When the reaction In-O + NH3 → In-NH2 + H-O of one molecule with one In-O bond in non-crystalline In2O3 (one typical site: 2.15 Å bond, attacked In with 5 O neighbors, leaving O with 4 In neighbors, angles to the bond 99°, 102° and 107°) is calculated with r2SCAN+rVV10 (remark: a learned potential made the glass), the calculated Γ-point band gap of the cell before the molecule is introduced is 1.18 eV and the calculated cell bandgap at the Γ point with the molecule adjacent, prior to reaction is 0.88 eV.

We ran PBE0-D3(BJ) on r2SCAN+rVV10 geometries on the reaction La-O + H2 → La-H + H-O of one molecule with one La-O bond in amorphous La2Si2O7 (at one 2.36 Å bond picked for a low transition state and for a low product, with the attacked La bonded to 7 O, and the leaving O to 3 La at angles of 109° and 110° to the bond) (remark: a learned potential made the glass) and found that its calculated Γ-point band gap of the cell before the molecule is introduced is 6.59 eV and its calculated cell bandgap at the Γ point with the molecule adjacent, prior to reaction is 6.76 eV.

We ran r2SCAN+rVV10 on the reaction Si-N + CH3OH → Si-OCH3 + H-N of one molecule with one Si-N bond in amorphous SiOCN with 11% H (modelled as Si40O40N18C10H14) (at one 1.74 Å bond picked for a low transition state, with the attacked Si bonded to 1 O and 3 N, and the leaving N to 3 Si at angles of 110° and 115° to the bond) (remark: the glass is a bond-switching model; the attacked bond doesn't fully break) and found that its calculated supercell bandgap at the Γ point in the transition state is 4.34 eV and its calculated cell bandgap at the Γ point after the reaction is 4.26 eV.

When the reaction Ti-O + H2 → Ti-H + H-O of one molecule with one Ti-O bond in non-crystalline SrTiO3 (attack on Ti with 5 O ligands, at one bond of length 1.98 Å selected for a low TS, leaving O attached to 3 Ti and 1 Sr at 96°, 107° and 156° relative to the bond) is calculated with r2SCAN+rVV10 (remark: a learned potential made the glass; reducing the cations instead may be far more favourable; the attacked bond doesn't fully break), the calculated supercell bandgap at the Γ point in the transition state is 3.60 eV and the calculated cell bandgap at the Γ point after the reaction is 3.51 eV.

We ran PBE0-D3(BJ) on r2SCAN+rVV10 geometries on the reaction La-O + HBr → La-Br + H-O of one molecule with one La-O bond in non-crystalline LaAlO3 (one representative site: d(La–O) = 2.67 Å, attacked La neighbors 7 O, leaving O neighbors 1 Al + 3 La, ∠La–O–X = 100°, 102°, 103° from this bond) (remark: a learned potential made the glass) and found that its calculated Γ-point band gap of the cell before the molecule is introduced is 6.00 eV.

When the reaction Zn-O + H2 → Zn-H + H-O of one molecule with one Zn-O bond in non-crystalline Zn2SiO4 (single 3.36 Å bond chosen for low E_TS, 3 O around the attacked Zn, 1 Si and 2 Zn around the leaving O, whose other bonds make 65°, 113° and 139° with this one) is calculated with PBE0-D3(BJ) on r2SCAN+rVV10 geometries (remark: a learned potential made the glass; reducing the cations instead may be far more favourable; the attacked bond doesn't fully break; a higher saddle may lie on the way), the calculated supercell bandgap at the Γ point in the transition state is 4.89 eV.

We ran PBE0-D3(BJ) on r2SCAN+rVV10 geometries on the reaction Al-O + HBr → Al-Br + H-O of one molecule with one Al-O bond in non-crystalline Al2SiO5 (for one 2.09 Å bond chosen for a low-energy transition state, attacked Al bonded to 5 O, leaving O bonded to 1 Si and 2 Al at 92° and 132° to that bond) (remark: a learned potential made the glass) and found that its calculated Γ-point band gap of the cell before the molecule is introduced is 6.62 eV, its calculated cell bandgap at the Γ point with the molecule adjacent, prior to reaction is 6.34 eV, its calculated supercell bandgap at the Γ point in the transition state is 6.57 eV and its calculated cell bandgap at the Γ point after the reaction is 5.83 eV.